Calculated properties

Formula; Symmetry; Case; Functional; Remark; Result
hydroxylated monoclinic HfO₂(1̄11) surface (2.3 terminal OH/nm², 2.3 bridging OH/nm²); -; "O atom (in C9H21O3Ti; bonded to C and Ti) of the adsorbed product of the step O-H* + Ti(OiPr)4 → O-Ti(OiPr)3* + iPrOH, surface coverage 0.76 nm⁻²"; PBEsol ΔSCF on r²SCAN+rVV10 geometries; "not checked against measurements; the product may have lower forms"; core-level O 1s binding-energy shift (relative to O bonded to C and Ti in gaseous Ti(OiPr)4) -0.22 eV
rutile TiO2 with 2 Al for Ti and 1 O vacancy in 16 formula units; -; lowest arrangement found, (001) film at +1% biaxial strain, space group Cm, the ideal rutile cell's axes a ≤ b, single domain at 0 K and fixed strain; PBEsol; "the same calculation in r2SCAN+rVV10 missed its lab check; the rutile cell can't hold a distortion that may lower it; functionals disagree on whether it's polar; seems to include a switch that may be irreversible; the cell is polar, so this may be a frozen ferroelectric's response; undoped rutile TiO2 comes out much too soft"; "large-signal out-of-plane permittivity over ±1 MV/cm 283; field-induced polarization perpendicular to the film at 1 MV/cm, for the stiffer field polarity 9.54 μC cm⁻²; capacitive energy density at 1 MV/cm (E ⊥ film plane, stiffer bias direction) 4.23 J/cm³"
dissociative electron ionisation of an isolated CrO₂(OH) molecule giving neutral CrO(OH), O⁺ and 2 outgoing electrons; -; -; CCSD(T)//ωB97X-D3(BJ); "not checked against measurements; some of this molecule's thresholds have a large triples correction; spin-contaminated"; thermochemical reaction threshold ΔE(0 K) 18.48 eV
Si; Fd-3m; slip by 1/6[11-2] on (111), in the glide set; PBEsol on r²SCAN geometries; not checked against measurements; "unstable SFE with out-of-plane relaxation only 1751 mJ/m²; generalised stacking fault energy at complete slip, with relaxation restricted to the normal direction 34.6 mJ/m²"
Ge(100)-(2×1):H with one H bonded to each Ge of every dimer; -; band of the bend of GeH bonded to three Ge (8 modes per cell) at the reacting site after the step Ge-H* + Hf(NEtMe)4 → Ge-Hf(NEtMe)3* + HNEtMe, cell area 1.3 nm²; rev-vdW-DF2; "not checked against measurements; the product may have lower forms"; infrared band strength per cell for out-of-plane polarisation 1.7 km/mol
low-cristobalite SiO₂ (101) facet terminated by single silanols at 4.9/nm²; -; "surface O atom (bonded to Si, and to Si of the adsorbate; 0.3 Å below the adsorbate-free surface's top heavy atom) beside the adsorbed product of the step O-SiH3* + O3 → O-SiH2(OOOH)* (earlier: SiH3(NiPr2) binds at O-H and loses NiPr2 as HNiPr2), surface coverage 0.61 nm⁻²"; r²SCAN ΔSCF on r²SCAN+rVV10 geometries; "its lab check passed, but had no case like this; the product may have lower forms"; "O 1s binding energy (referenced to the vacuum level of the adsorbate-free surface, calibrated to one measured line) 538.08 eV; EB(O 1s) − EB(substrate O 1s) 0.11 eV; O 1s initial-state shift vs. the substrate line 0.10 eV; ΔBE_final(O 1s) vs. substrate peak 0.01 eV"
W-site Ni in free-standing 2H-WSe₂ single layer; -; -; r²SCAN+rVV10; not checked against measurements; neutral formation energy relative to fcc Ni and bcc W 3.38 eV
dissociation of gaseous C₄F₁₀⁺ into isomerized CF₃CFCF₂CF₃⁺ and atomic F; -; parent molecule: decafluorobutane; ωB97M-V//ωB97X-D3(BJ); not checked against measurements; energy of dissociation at 0 K 2.26 eV
amorphous InGaZnO₄ (a-InGaZnO₄); -; "O atom (bonded to 1 In and 3 Ga; 3.44 Å from the defect) at interstitial H (charge -1; as a hydroxyl; nearest metals Ga at 2.3 Å, Ga at 2.4 Å, Ga at 2.7 Å, Zn at 2.7 Å and Zn at 2.7 Å)"; LAK on r²SCAN geometries; "such values missed their lab check; a learned potential made the glass; the structure isn't a minimum in HSE06; it may ionize in a larger cell; metals trap two of the electrons, and in HSE06 such forms are almost never as stable as charge +1; includes a lasting rearrangement of the glass"; C_Q(¹⁷O) -3.72 MHz
Ge_2O≡Ge dangling bond near the Ge(001)/GeO₂ interface; -; 0.9 Å into the Ge from interface 1, total charge +1, reaction: Ge-H + H on an anion → bare Ge + H2; HISS; "one path at one site in one model; not checked against measurements"; "transition-state energy ETS referenced to an isolated neutral DB, H₂(g) and a hole at the germanium valence band edge 0.23 eV; EFS relative to isolated DB⁰ + H₂(g) + h⁺ at the Ge VBM 0.07 eV"
gaseous InH2Me; -; name: dihydrido(methyl)indium; binary-encounter-Bethe (BEB) theory on Hartree-Fock orbitals with an ωB97M-V threshold; not checked against measurements; "Maxwellian electron-impact ionization rate coefficient at Te = 2 eV 2.5e-16 m³/s; Maxwellian electron-impact ionization rate coefficient at Te = 3 eV 2e-15 m³/s; Maxwellian electron-impact ionization rate coefficient at Te = 5 eV 1.2e-14 m³/s; Maxwellian electron-impact ionization rate coefficient at Te = 10 eV 5.9e-14 m³/s"
O interstitial in amorphous In-Ga-O (In:Ga = 3:1); -; site that at defect charge 0 hosts a peroxo group, with two O–In bonds of 2.12 and 2.24 Å from one O and two of 2.20 and 2.28 Å from the other; HSE06 (relaxed in HSE06); "a learned potential made the glass; not checked against measurements, and a related check on crystals missed; the RPA puts such levels lower in energy; one site in one model"; transition level ε(0/2-) measured down from the CBM 0.50 eV
fully strained Al₀.₂₅Ga₀.₇₅N on (0001) GaN; -; "N atom (bonded to 4 Ga at 1.94 to 1.96 Å; 5.0 Å from the defect's centre; 1.0 Å into the GaN from the interface at the N face (000-1) of GaN) at interstitial H (charge -1; 0.3 Å into the Al0.25Ga0.75N from the interface at the N face (000-1) of GaN) in a stack"; PBEsol ΔSCF on HSE06 geometries; "atoms' shifts narrowly missed their lab check; one small model of the interface; the alloy is an ordered stand-in"; "N 1s core-level shift relative to the same atom in the defect-free structure -0.26 eV; N 1s binding-energy shift excluding final-state screening, vs. the same atom with no defect -0.27 eV; ΔEB^final(N 1s), screening term only, vs. the same atom without the defect 0.01 eV"
titanium boride (TiB₂); P6/mmm, hexagonal; Oᵢ center, most stable position, O coordination: 1 B, O source: O₂(g); RPBE on rescaled r²SCAN geometries; not checked against measurements; "solution energy E_sol excluding zero-point energy 2.79 eV; solution energy with zero-point vibrational energy (ZPVE) evaluated at the r2SCAN level 2.87 eV"
TaHF₃⁺ formation from gas-phase TaH₂F₃ (e⁻ + TaH₂F₃ → TaHF₃⁺ + H + 2e⁻); -; -; r²SCAN-D4//ωB97X-D3(BJ); not checked against measurements; thermochemical reaction threshold ΔE(0 K) 10.43 eV
S-site Cl in free-standing 2H-WS₂ single layer; -; -; rev-vdW-DF2; not checked against measurements; ΔHf of the neutral defect from Cl₂ gas and α-S 1.55 eV
MeNHNH2 adsorbed on bare Cu(111); -; 1.14 intact molecules per nm²; r²SCAN+rVV10; -; "d_min(N_ads-Cu_surf) 2.13 Å; maximum adsorption-induced N–N bond length change 0.021 Å; largest Δr(C–N) upon adsorption 0.013 Å"
a-In–Ga–Zn–O with cation ratio In:Ga:Zn = 2:1:1; -; "O atom (bonded to 3 In and 1 Ga; 2.48 Å from the defect) at an O vacancy holding one H (charge -1; as H on metal; the missing O was bonded to 3 In and 1 Zn; nearest metals Ga at 1.6 Å, In at 1.7 Å, In at 2.4 Å, Zn at 3.0 Å and In at 3.6 Å)"; HSE06 on r²SCAN geometries; "such values missed their lab check; a learned potential made the glass; metals trap two of the electrons, and in HSE06 such forms are almost never as stable as charge +1"; C_Q(¹⁷O) 3.63 MHz
one Au atom on free-standing pristine hexagonal bilayer SiO2; -; at the transition state for passing through; r²SCAN+rVV10; -; deformation energy of the sheet 0.20 eV
a-In–Ga–Zn–O with cation ratio In:Ga:Zn = 1:2:1; -; "Zn atom (bonded to 4 O; 3.37 Å from the defect) at an O vacancy holding one H (charge +1; as H on metal; the missing O was bonded to 1 In, 1 Ga and 1 Zn; nearest metals Ga at 1.8 Å, In at 2.1 Å, Zn at 2.5 Å, Ga at 2.8 Å and Zn at 3.4 Å)"; HSE06 on r²SCAN geometries; "such values missed their lab check; a learned potential made the glass"; ⁶⁷Zn C_Q -22.7 MHz
monoclinic As₂Se₃; -; Bᵢ center; r²SCAN+rVV10 with HSE06 band edges; a lower state may be missing; "zero-phonon energy for hole capture at a centre of charge 0 1.00 eV; Franck–Condon relaxation energy on hole trapping by the 0 charge state 0.40 eV; average phonon energy for hole capture in charge state 0 13 meV; Huang–Rhys factor (lower bound) for hole capture in the 0 charge state 30.5; classical barrier height Eb for nonradiative h⁺ capture at q = 0 0.22 eV; emission bandwidth at 300 K for hole capture by a center of charge 0 0.34 eV"
wurtzite CoO(0001) with 5.7 bridging OH per nm² (a model of cobalt's native oxide); -; inhibitor layer of 3-hexyne (bound by hexyne + H* → C6H11*), 1.40 nm² cell; r²SCAN+rVV10; "this method missed its lab check on layers' densities and losses; this layer may not form"; areal density at saturation (limit: no sites left, or further molecules bound more than 0.5 eV less strongly than the first) 2.8 molecules per nm²
regular Si-N bond near the interface of nitrided SiO2 on 4H-SiC(11-20); -; 0.8 Å into the 4H-SiC from interface 1, total charge 0, reaction: among the atoms of Si-N + HF, a step that breaks F-H and forms Si-F and N-H; HSE06; "one path at one site in one model; a more direct path may be much lower; not checked against measurements"; "forward energy barrier 1.57 eV; activation energy for the reverse reaction, Ea,r 1.08 eV"
short-circuited thin-film capacitor of (001)-oriented P4mm KNbO₃ contacted by the VO₂ planes of two SrVO₃(001) electrodes; -; thickness 17 cation planes, terminated by KO, SrVO₃ in the cubic perovskite structure strained to match the ferroelectric, abrupt junctions, single-domain state; r²SCAN+rVV10; not checked against measurements; "second in-plane principal strain ε2 of the electrode lattice-matched to the film (tension positive) 3.9 %; electrode ε1 (higher principal value, matched to film, tensile +) 3.9 %"